DFT results

Crystal & Symmetry & Theory & Remark & Result & experiment \\
\hline
HfZrGe2O8 & Cm & hybrid DFT (HSE06) & - & computed band-gap energy 5.53 eV & - \\
PdPbF$_6$ & No. 148 & DFT-PBEsol & - & low-frequency dielectric constant 9.7 & - \\
CaThBr$_6$ & No. 12 & r²SCAN+D3(BJ) & - & direction-averaged hole mass m$_h$ (harmonic mean) 1.870 m_0; highest zone-center phonon frequency of the computed cell 223.0 cm-1 & - \\
Ga$_4$NSbPAs & No. 82 & r²SCANh & - & computed band-gap energy 0.80 eV & - \\
SrLaAuIn & No. 216 & PET-MAD-S 1.6 (machine-learned potential) & - & bulk modulus 50 GPa & - \\
Be$_4$CdSSe$_4$ & No. 44 & DFT (r2SCAN) & - & bulk modulus 75 GPa & - \\
CdScS2 & R-3m & DFT (LDA) & without LO-TO splitting & highest Γ-point phonon frequency 326 cm-1 & - \\
HgTe (mercury(II) telluride) & No. 216 & DFT-PBEsol & - & bulk modulus 42 GPa & bulk modulus 43.7 GPa (single crystal, 290 K, from measured single-crystal stiffnesses) \\